DFT results

H-covered Si₀.₅Ge₀.₅(001)-2×1, coherently strained to Si (−2.0% in-plane strain), reaction PH3(g) + H* → PH2* + H2(g) (exchange with a surface group; the two bonds swap partners) at a surface Si atom, surface supercell of 2.36 nm² by transition-state theory on HSE06-D3(BJ)//r2SCAN+rVV10 (remark: not checked against measurements; one random arrangement of the alloy) → log10 k_ads→TS (k in s⁻¹) at 800 °C 2.2
H/Si(001)-(2×1), reaction SiHCl3(g) + H* → SiHCl2* + HCl(g) (exchange with a surface group; the two bonds swap partners) at a surface Si atom, surface supercell of 2.36 nm² by transition-state theory on HSE06-D3(BJ)//r2SCAN+rVV10 (remark: not checked against measurements) → log10 k_ads→TS (k in s⁻¹) at 800 °C 4.0, log10 k_ads→TS (k in s⁻¹) at 1000 °C 5.4
amorphous SiO2 with 4.1 OH per nm², reaction O-H* + O-SiH2(NEt2)* → (O)2SiH2* + HNEt2 (later ligand exchange; following O-H* + SiH2(NEt2)2 → O-SiH2(NEt2)* + HNEt2; the grafted Si is bonded to one O of the surface), 1.45 nm² cell by transition-state theory on ωB97M-V//r2SCAN+rVV10 (remark: r2SCAN+rVV10 missed its lab check on barriers; may be largely strain; one patch of a glass that a learned potential made) → log10 of k in 1/s for the activated step at a temperature of 100 °C 4.9, log10 of k in 1/s for the activated step at a temperature of 200 °C 6.5, log10 of k in 1/s for the activated step at a temperature of 300 °C 7.5, log10 of k in 1/s for the activated step at a temperature of 400 °C 8.2
amorphous InGaZnO4 with 6.9 OH per nm², etch step HF(g) → F (on 1 Ga) + H (on 1 O) (HF splitting its H-F bond, starting over Ga and O), 1.16 nm² cell by transition-state theory on r2SCAN+rVV10 (remark: not checked against measurements; one patch of a glass that a learned potential made; the surface is metastable, as it has a lower form) → log10 k_ads→TS (s⁻¹) at 25 °C, adsorbed state as reactant 8.9, log10 k_ads→TS (s⁻¹) at 250 °C, adsorbed state as reactant 10.5, log10 k_ads→TS (s⁻¹) at 600 °C, adsorbed state as reactant 11.4
β-Si3N4(0001) with 6.0 NH2 and 6.0 NH per nm², reaction N-H* + Hf(MeCp)2Me(OMe) → N-Hf(MeCp)2(OMe)* + CH4 (first ligand exchange), 1.50 nm² cell by transition-state theory on ωB97M-V//r2SCAN+rVV10 (remark: r2SCAN+rVV10 missed its lab check on barriers) → log10 k_ads→TS (k in s⁻¹) at 100 °C -10.4, log10 k_ads→TS (k in s⁻¹) at 200 °C -5.6, log10 k_ads→TS (k in s⁻¹) at 300 °C -2.4, log10 k_ads→TS (k in s⁻¹) at 400 °C -0.2
Ge(100)-(2×1), with one H on each dimer atom, etch step (*Ge)2(*GeH)GeF + HF(g) + NH3(g) → (*Ge)2GeF2 + *GeH2 + NH3(g) (HF breaking the Ge-Ge dimer bond, with NH3 as the proton's relay), 1.28 nm² cell by transition-state theory on HSE06-D3(BJ)//r2SCAN+rVV10 with a ωB97M-V cluster correction (remark: r2SCAN+rVV10 missed its lab check on barriers) → log10 of the elementary-step rate constant in s⁻¹ from the adsorbed state at T = 25 °C -1.0, log10 of the elementary-step rate constant in s⁻¹ from the adsorbed state at T = 250 °C 4.7, log10 of the elementary-step rate constant in s⁻¹ from the adsorbed state at T = 600 °C 7.6
OH-terminated α-Al₂O₃(0001) with a bridging-OH coverage of 15.3 per nm², reaction O-AlMe2* + H2O2 → O-AlMe(OMe)* + H2O (oxidant's insertion; following O-H* + AlMe3 → O-AlMe2* + CH4; the grafted Al is bonded to one O and one OH of the surface), surface supercell of 1.37 nm² by transition-state theory on HSE06-D3(BJ)//r2SCAN+rVV10 (remark: not checked against measurements) → log10 k_ads→TS (k in s⁻¹) at 300 °C 7.9, log10 k_ads→TS (k in s⁻¹) at 400 °C 8.8
bare CuO(111) surface, ligand transfer O* + NbF5 → O-NbF4* + F*, which hands F to a top Cu atom (originally bonded to 3 O), cell area 1.39 nm² by transition-state theory on r2SCAN+rVV10 (remark: not checked against measurements; a higher saddle may lie on the way; r2SCAN+rVV10 distorts this crystal's cell) → log10 k_ads→TS (s⁻¹) at 150 °C, adsorbed state as reactant 6.3, log10 k_ads→TS (s⁻¹) at 250 °C, adsorbed state as reactant 7.4, log10 k_ads→TS (s⁻¹) at 350 °C, adsorbed state as reactant 8.2
bare Ru(0001), reaction C5H5* + H* → CpH (ligand's removal by adsorbed hydrogen; following CpH → C5H5* + H*), 1.01 nm² cell by transition-state theory on RPBE//r2SCAN+rVV10 (remark: not checked against measurements; the products lie above the transition state) → log10 of k in 1/s for the activated step at a temperature of 100 °C 2.6, log10 of k in 1/s for the activated step at a temperature of 200 °C 4.8, log10 of k in 1/s for the activated step at a temperature of 300 °C 6.3, log10 of k in 1/s for the activated step at a temperature of 400 °C 7.3
hydroxylated anatase TiO₂(001) with 4.7 terminal OH/nm², reaction O-TiCl3* + H2O → O-TiCl2(OH)* + HCl (co-reactant's ligand exchange; following O-H* + TiCl4 → O-TiCl3* + HCl; the grafted Ti is bonded to one O and one OH of the surface), surface supercell of 1.28 nm² by transition-state theory on RPBE//r2SCAN+rVV10 (remark: r2SCAN+rVV10 missed its lab check on barriers; a higher saddle may lie on the way; the barrier may be largely the molecule's release from another site) → log10 k_ads→TS (k in s⁻¹) at 300 °C 8.5, log10 k_ads→TS (k in s⁻¹) at 400 °C 9.1
bare Ir(111), reaction Et* + H* → C2H6 (ligand's removal by adsorbed hydrogen; following C2H6 → Et* + H*), 1.02 nm² cell by transition-state theory on rev-vdW-DF2//r2SCAN+rVV10 (remark: not checked against measurements) → log10 of k in 1/s for the activated step at a temperature of 100 °C 4.8, log10 of k in 1/s for the activated step at a temperature of 200 °C 6.6, log10 of k in 1/s for the activated step at a temperature of 300 °C 7.8, log10 of k in 1/s for the activated step at a temperature of 400 °C 8.6
bare wurtzite ZnO(10-10), reaction HfCl4 → HfCl3* + Cl* (dissociative adsorption), 1.34 nm² cell by transition-state theory on rev-vdW-DF2//r2SCAN+rVV10 (remark: r2SCAN+rVV10 missed its lab check on barriers) → log10 k_ads→TS (k in s⁻¹) at 100 °C 8.1, log10 k_ads→TS (k in s⁻¹) at 200 °C 9.1, log10 k_ads→TS (k in s⁻¹) at 300 °C 9.8, log10 k_ads→TS (k in s⁻¹) at 400 °C 10.3